First-principles data

Calculations on RuOsTe4 [P2_12_12] with r2SCAN+rVV10 yield a bulk modulus B0 of 127 GPa.